DFT results

r2SCAN+rVV10//rev-vdW-DF2 run on SiHCl* on mixed Ru/Si-terminated RuSi(110) (CsCl structure) (remark: the same calculation in rev-vdW-DF2 missed its lab check) finished: formation energy referenced to gas-phase SiH4, HCl and H2 = -1.81 eV
one-shot HSE06 on r2SCAN+rVV10 orbitals and geometries run on a free-standing (0001) film of 4 cation layers cut from α (corundum, R-3c) Al2O3, indexed on a 4.8 × 4.8 × 13.0 Å cell, bare (remark: this method missed its lab check; the k-mesh can miss a band edge) finished: average bulk-referenced IP of the two surfaces = 7.46 eV
r2SCAN+rVV10//rev-vdW-DF2 run on CH3CH(CH3)NC(CH3)O* + O* → CH3CH(CH2)NC(CH3)O* + OH* on Co(0001) (remark: the same calculation in rev-vdW-DF2 missed its lab check) finished: reaction barrier referenced to the separately adsorbed reactants = 1.47 eV
transition-state theory on r2SCAN+rVV10 run on chlorine-covered Si(001) with a (2×1) reconstruction, reaction GeCl2(g) + Cl* → GeCl3* (insertion in a surface bond) at a surface Ge atom next to Si, 2.36 nm² cell (remark: not checked against measurements) finished: log10 of the barrier-crossing rate in s⁻¹ per vacant site from the gas phase at 400 °C and 1 Torr = -1.3, log10 of the barrier-crossing rate in s⁻¹ per vacant site from the gas phase at 600 °C and 1 Torr = -0.7, log10 of the barrier-crossing rate in s⁻¹ per vacant site from the gas phase at 800 °C and 1 Torr = -0.3, log10 of the barrier-crossing rate in s⁻¹ per vacant site from the gas phase at 1000 °C and 1 Torr = 0.0, decadic logarithm of the unimolecular rate constant (s⁻¹) for reaction of the adsorbed complex at 400 °C = 7.0, decadic logarithm of the unimolecular rate constant (s⁻¹) for reaction of the adsorbed complex at 600 °C = 8.1
rev-vdW-DF2//r2SCAN+rVV10 run on NiCp2 adsorbed on α-cristobalite SiO2(101) with 2.4 OSiMe3 and 2.4 OH per nm², coverage 0.61 per nm², intact (remark: not checked against measurements; one of several forms of this termination; at best metastable, as a reacted form is lower in r2SCAN+rVV10) finished: adsorption energy, defined as E(adsorbate/surface) − E(surface) − E(free adsorbate) = -0.41 eV
B2GP-PLYP-D3(BJ)//ωB97X-D3(BJ) run on gas-phase dissociative ionization e⁻ + 1-C4H8 → CH3CHCHCH2 + H⁺ + 2 e⁻, parent molecule: 1-butene (remark: this method's mean absolute error is over its lab check's limit) finished: thermodynamic threshold energy at 0 K = 17.06 eV
PBEsol run on individual titanium atom on otherwise adsorbate-free silicon (100) with rows of buckled dimers forming a p(2×2) structure, unreacted with the surface (remark: the same calculation in r2SCAN+rVV10 missed its lab check) finished: adsorption energy relative to the isolated gas-phase atom (positive = exothermic) = 5.98 eV
PBE0-D3(BJ)//ωB97X-D3(BJ) run on the gas-phase dissociative electron attachment e⁻ + HfCp(NMe2)3 → HfCp(NMe2)2 + NMe2⁻ (remark: not checked against measurements) finished: thermodynamic threshold energy at 0 K = 3.33 eV
r2SCAN+rVV10 run on unsupported (001) nanosheet of 10 cation layers taken from the Pbcn polymorph of TiO2 (isostructural with α-PbO2), indexed on a 4.5 × 5.5 × 4.9 Å cell, bare (remark: not checked against measurements; the k-mesh can miss a band edge) finished: ionisation potential averaged over the two faces = 7.26 eV, EA (average of both surfaces) = 4.34 eV, computed band gap (counting any surface states) = 2.92 eV
r2SCAN run on amorphous Ga2O3, Ga atom (bonded to 4 O; 3.27 Å from the defect) at interstitial H (charge -1; as a hydroxyl; nearest metals Ga at 2.3 Å, Ga at 2.5 Å, Ga at 2.6 Å, Ga at 2.9 Å and Ga at 3.2 Å) (remark: such values missed their lab check; a learned potential made the glass; metals trap two of the electrons, and in HSE06 such forms are almost never as stable as charge +1; includes a lasting rearrangement of the glass) finished: ⁷¹Ga quadrupole coupling constant (C_Q) = 21.7 MHz, electric-field-gradient (EFG) asymmetry η = 0.50
PBEsol ΔSCF on r2SCAN geometries run on rutile SnO2 in P42/mnm, No. 136, point defect F_O, charge +1, atom: Sn with 5 O at 2.01 to 2.06 Å and 1 F at 2.21 Å, 2.2 Å from the defect (remark: such values missed their lab check, which had only other elements) finished: Sn 3d BE shift vs. pristine crystal = 0.69 eV
DD-PBE0 on HSE06 geometries run on 4H-SiC in P63mc, vacancy of C next to a vacancy of C, 4H polytype, charge -1, spin 1/2, on the quasi-cubic site of C and the quasi-cubic site of C, about C1 symmetry, nucleus: Si with 4 C at 1.88 to 1.89 Å, 3.05 Å from the atom with the most spin (remark: the isotropic part lacks core polarization) finished: ²⁹Si isotropic hf coupling (Axx + Ayy + Azz)/3 = -26.2 MHz, ²⁹Si dipolar hyperfine coupling T (A∥ = a_iso + 2T) = -2.27 MHz